Calculations on the etch step (*Ge)2(*GeH)Ge(OH) + HF(g) + H2O(g) → (*Ge)(*GeH)GeF(OH) + *GeH + H2O(g) (HF breaking the Ge-Ge back bond, with H2O as the proton's relay) on (2×1)-reconstructed Ge(100) surface with one OH/H pair on every dimer and all OH on the same side of the row (Ge site (starting bonds O 1.80, Ge 2.44, Ge 2.45, Ge 2.52 Å) whose 2.44 Å bond is broken, cell area 1.28 nm²) with RPBE//r²SCAN+rVV10 (remark: not checked against measurements) yield a total adsorption energy of the two co-adsorbed reactants (negative for exothermic adsorption) of -0.77 eV, a reaction energy ΔEr (free reactants → free products) of 0.34 eV, an energy of reaction for the most favourable site examined, with reactants and products at infinite separation of 0.31 eV, a reaction energy ΔEr (free reactants to adsorbed products, desorption excluded) of 0.21 eV and a desorption energy E_des of the volatile product of 0.13 eV.
With PBEsol, we obtain for aluminum-vacancy-assisted migration of aluminum-site scandium in θ-alumina (path: the lowest for long-range travel along one line, charge -3) (remark: a rival form or path lies close; not checked against measurements) a lowest eigenvalue of the saddle-point elastic dipole tensor relative to the orientation-averaged ground state (positive for lattice expansion) of -13.9 eV, an intermediate principal component of the activation elastic dipole, saddle point minus orientation-averaged ground state (positive if it expands the crystal) of 6.7 eV and a largest principal value of the saddle-point elastic dipole tensor relative to the orientationally averaged ground-state dipole tensor (positive for lattice expansion) of 8.5 eV.
Calculations on the reaction of H₃PO₄ with GaCl₂(H₂O)–OGa(OH)₂(H₂O) (model compound for Ga₂O₃) that cleaves the Ga–O linkage in aqueous solution (extra explicit waters: 3, etchant: 1 M, path: new group binds to the metal first) with ωB97M-V/SMD//B3LYP-D4 (remark: this method missed its lab check; a structure keeps a stray imaginary mode; the metal has fewer neighbors than in many solids, so may react far more easily than its film; the metal may hold too few waters; ωB97M-V's barriers on metals are below measured ones; forms with a further bridge, which can be much lower, were left out) yield an activation free energy at 25 °C (largest rise from the reactants or any earlier minimum) of 34.8 kJ/mol and a log10 of the reaction rate per bond in 1/s from the Eyring equation at 25 °C with 1 M etchant of 6.7.
Calculations on the band of the O-H stretch of hydrogen-bonded OH bonded to two Zn (one mode per cell) at the reacting site after the step O-H* + O-ZnEt* → (O)2Zn* + C2H6 (earlier: ZnEt2 binds at O-H and loses Et as C2H6) on amorphous InGaZnO4 with 6.9 OH per nm² (1.2 nm² cell) with PBEsol (remark: one small patch, and a learned potential made the glass; the product may have lower forms) yield an avg. bond length (stretching bonds) of 0.988 Å.
With HSE06 on r²SCAN geometries, we obtain for an O atom (bonded to 1 In and 3 Zn; 3.86 Å from the defect) at interstitial H (charge +1; as a hydroxyl; nearest metals Zn at 2.4 Å, Zn at 2.5 Å, In at 2.6 Å, In at 2.7 Å and In at 2.7 Å) in a-InZnO (In:Zn = 1:3) (remark: such values missed their lab check; a learned potential made the glass) a C_Q (e²qQ/h) of ¹⁷O of 2.17 MHz.
With rev-vdW-DF2, we obtain for the band of the skeletal bend at N bonded to two C and two Ir (mixed with the skeletal bend at Ir bonded to 9 Ir and N; the 3rd highest in wavenumber of 3 such; one mode per cell) at the reacting site before the step NMe2* + H* → HNMe2 (earlier: HNMe2 dissociates at a bond to H) on bare Ir(111) surface (A_cell = 1.0 nm²) (remark: not checked against measurements) a per-cell infrared absorption intensity for light polarized normal to the surface of 0.0 km/mol.
With ωB97X-D3(BJ), we obtain for gaseous Pt(OH)(hfac) (name: (hexafluoroacetylacetonato)(hydroxo)platinum) a center-to-ligand d_min(Pt–O) of 1.903 Å, a longest centre–ligand distance r_max(Pt–O) of 2.030 Å, a smallest ∠(O–Pt–O) of 91 deg and a widest O–Pt–O angle of 165 deg.
Calculations on a Cl atom (bonded to Mo; Cl-Mo 2.31 Å) of intact adsorbed MoO2Cl2 on NH₂/H-terminated AlN(101̄0) (one NH₂ on each top-layer Al, one H on each top-layer N) (coverage = 1.08/nm2) with r²SCAN+rVV10 yield a z − z(top heavy atom of the adsorbate-free surface) of 3.0 Å.
With RPBE, we obtain for Mn_6 cluster on the clean RuAl(110) surface (non-reacted adsorption configuration) (remark: the same calculation in r2SCAN+rVV10 missed its lab check) a relative energy of the upright or heaped isomer with respect to the flat-lying isomer of 1.12 eV.
With rev-vdW-DF2//r²SCAN+rVV10, we obtain for the etch step *Si + *NH2 + HBr(g) → *Si-Br + NH3(g) (HBr turning NH2 into NH3; once the site has reacted with 2 HBr) on pristine β-Si₃N₄(0001) (1.50 nm² slab model) (remark: not checked against measurements; a ligand bridges two atoms, which the equation doesn't show; the surface is metastable, as it has a lower form) a reaction energy ΔEr (free reactants → free products) of -0.27 eV.
Calculations on an Co atom dissolved interstitially in amorphous LaAlO₃ (mean over the most stable site of each cell) with PBEsol on r²SCAN geometries (remark: not checked against measurements; a learned potential made the glass) yield a triple donor level (3+/2+) above Ev of 1.18 eV, a double donor level (2+/+) above Ev of 1.92 eV, a donor level (+/0) above Ev of 2.25 eV and an acceptor level (0/−) above Ev of 2.94 eV.
Calculations on the mean spectrum of 8 random O atoms in a-GaZnO (Ga:Zn = 1:1) (quenched, defect-free, sample ID 3, 1 eV broadening applied, energy calibrant: measured ZnO peak) with r²SCAN with half a core hole (remark: such values missed their lab check; a learned potential made the glass) yield an O K-edge absorption onset at a cross section of 0.25 Mb of 532.55 eV, an O K-edge absorption centroid position in the 528–548 eV window of 539.18 eV and an E_peak of the O K-edge absorption (single peak) of 537.9 eV.
With r²SCAN+rVV10, we obtain for Sc-substituted polar orthorhombic HfO₂ with Sc on 12.5% of cation sites and 3.12% of the O sites vacant to compensate it ((001) film, +2% biaxial strain, Hf₂₈Sc₄O₆₂ SQS cell, homogeneous polarization switching with polar and spacer layers interchanged) an average anion displacement during polarization switching, measured against the cations of 0.522 Å and an anion effective charge Z_eff averaged over its displacement of -1.88 e.
Calculations on the aqueous cleavage of the Si-Si bond of Si(OH)3-SiH2CH3 (a cluster model of carbon-doped silicon) by F⁻ (1 M etchant, 3 more waters treated explicitly, associative channel, distinct from the lowest-lying path found) with PBE0-D3(BJ)/SMD//B3LYP-D4 (remark: this method missed its lab check) yield an activation free energy at 25 °C (largest rise from the reactants or any earlier minimum) of 80.5 kJ/mol.
Calculations on the point defect Rh_B in cubic boron arsenide (chemical potentials referenced to the elemental phases) with r²SCAN with HSE06 band edges (remark: not checked against measurements) yield an E_form (EF at midgap) of 2.43 eV and a thermodynamically stable charge state at EF = E_VBM + Eg/2 of 0.00 e.
Calculations on the reaction of NbF₅ with CH₃CH₂OH to form Nb(CH₃CH₂O)F₄ and HF in the gas phase with transition-state theory with Eckart tunneling on ωB97M-V//ωB97X-D3(BJ) (remark: this method missed its lab check on rates; overstated, as the saddle lies below the reactants) yield a log10(k∞/cm³ molecule⁻¹ s⁻¹) at 100 °C of -14.0, a log10(k∞/cm³ molecule⁻¹ s⁻¹) at 200 °C of -14.1, a log10(k∞/cm³ molecule⁻¹ s⁻¹) at 300 °C of -14.2 and a log10(k∞/cm³ molecule⁻¹ s⁻¹) at 400 °C of -14.2.
With ωB97M-V//ωB97X-D3(BJ), we obtain for gaseous MgCp(iPr) (name: (cyclopentadienyl)(isopropyl)magnesium) (remark: not checked against measurements; the ion is at best metastable) an AEA of -0.11 eV and an anion vertical electron detachment energy (VEDE) of 0.33 eV.
With rev-vdW-DF2//r²SCAN+rVV10, we obtain for the reaction 1/2 H2(g) → H(surface) on H-covered 4H-SiC(112̄0) (bare starting surface, 7.5 H nm⁻²) (A = 1.07 nm² per surface cell) (remark: r2SCAN+rVV10 missed its lab check on metals) an average reaction energy from zero to this coverage of -1.21 eV and a coverage-averaged reaction energy, 3.7 nm⁻² → this coverage of -1.21 eV.
Calculations on the aqueous cleavage of the Si-O bond of Si(OSiH3)2(OH)-OH (a cluster model of SiO2) by water (3 further explicit waters, in pure water, associative path) with ωB97M-V/C-PCM//B3LYP-D4 (remark: this method missed its lab check) yield an activation free energy at 25 °C (largest rise from the reactants or any earlier minimum) of 96.6 kJ/mol and a common logarithm of the transition-state theory (TST) rate per bond per second in pure water at 25 °C of -4.1.
Calculations on a C atom (bonded to 3 H and N; one of 8 alike) of intact adsorbed Hf(NMe2)4 on amorphous HfO₂ with 6.7 OH groups/nm² (coverage = 0.84/nm2) with HSE06 ΔSCF on r²SCAN+rVV10 geometries (remark: not checked against measurements; one small patch, and a learned potential made the glass; at best metastable, as a reacted form is lower; a bond of the surface opens) yield a core-level C 1s binding-energy shift relative to C bonded to 3 H and N in gaseous Hf(NMe2)4, a mean over 8 such atoms of -0.58 eV.
With r²SCAN+rVV10, we obtain for the band of the bend of SiH bonded to three Si (4 modes per cell) at the reacting site before the step Br* + H* → HBr(g) (at two bonded surface atoms (Ge-Br and Ge-H)) on otherwise H-passivated (110) surface of Si (A_cell = 1.3 nm²) a harmonic vibrational frequency of the band's lowest mode of 609 cm^-1 and a highest harmonic frequency in the band of 639 cm^-1.
Calculations on the reaction Mo(CH2CHCH2)Cp(CO)2(g) + 1/5 NH3(g) → Mo(s) + 13/5 CH2CCH2(g) + 1/5 HCN(g) + 2 CO(g) with r²SCAN+rVV10//rev-vdW-DF2 (remark: this method missed its lab check, putting depositions too far uphill) yield a reaction energy (electronic) of 6.28 eV, a reaction free energy at 200 °C with each gas at 1 bar of 3.02 eV, a reaction free energy at 300 °C with each gas at 1 bar of 2.42 eV and a reaction free energy at 400 °C with each gas at 1 bar of 1.83 eV.
With r2SCAN, we obtain for an O atom (bonded to 4 In; 2.56 Å from the defect) at an O vacancy holding two H (charge 0; as two H on metals; the missing O was bonded to 4 In; nearest metals In at 2.2 Å, In at 2.2 Å, In at 2.2 Å, In at 2.4 Å and In at 3.7 Å) in a-InGaO (In:Ga = 3:1) (remark: such values missed their lab check; a learned potential made the glass) a C_Q (e²qQ/h) of ¹⁷O of -1.76 MHz and a quadrupolar asymmetry parameter ηQ of 0.46.
With ωB97M-V/SMD//B3LYP-D4, we obtain for the second transition state in the aqueous cleavage of the Si-O bond of Si(OH)2F-OH by water (helped by H3PO4) (3 further explicit waters, etchant at 1 mol/L, associative path; at this point: 2 H transfers) a WBI of the Si–O bond to the leaving group of 0.64, an IAO charge on the central Si atom of 1.93 e and an IAO charge q(O) of the leaving atom of -0.85 e.